DFT results

Crystal & Case & Method & Rise of the SiBr3(SiH) (at 453.15 fs) [Å] & Rise of the SiBr3(SiH) (at 614.63 fs) [Å] \\
\hline
clean Si(100)-p(2×2) buckled-dimer surface after addition of 6.8 HBr per nm² & recoil ejection of SiBr3(SiH) from the surface, individual trajectory after a 7.341 eV surface-normal kick toward the vacuum on SiBr$_3$(SiH) as a whole, linked to the slab by 2 Si–Si bonds, its Si located 3.10 Å below the uppermost atom, 1.18 nm² cell at 0 K & r2SCAN molecular dynamics & 3.50 & 4.00 \\